MnCo4Ga3 (space group R-3m), neutral Co vacancy (8-fold site), 32-atom cell; MGGAC; electronic DOS in a window of about ±0.4 eV centered on the Fermi energy 0.608 states/eV per atom; spin polarization near EF -15.90 %; maximum site-projected spin moment 3.615 μB
PtPdAgAl (space group P4mm), Cd substituting for Al, 1 in 8; PET-OMat-S (machine-learned potential); substitution energy 2.17 eV
CoGe2NiSc (space group I-4m2, #119); r2SCAN; electronic DOS in a window of about ±0.2 eV centered on the Fermi energy 0.472 states/eV per atom; spin polarization near EF 15.16 %; maximum site-projected spin moment 1.014 μB
GeNa2Se3 (space group P2_1/c, #14); PBEsol; formation energy per atom -0.74 eV atom⁻¹
In3Al2NP4 (space group Cm), neutral Li interstitial, 30-atom cell; HSE06; computed largest Eg near the Fermi energy 1.138 eV; computed occupied-unoccupied gap 0.000 eV
MgHfRh4Zn2 (space group P4/mmm), neutral Rh-on-Mg antisite, 32-atom cell, from the pure elements; LDA (remark: doubtful: it includes the strain energy of another functional's geometry); formation energy E_f 1.92 eV
Al2Ir3Mo (space group P4/mmm, #123), (110) face, 8.1 Å film; vdW-DF3-opt1; vacuum work function 5.03 eV
ordered Sn0.125Ge0.25Si0.625 (space group I-42m, #121); vdW-DF-cx; computed largest Eg near the Fermi energy 0.450 eV; computed occupied-unoccupied gap 0.450 eV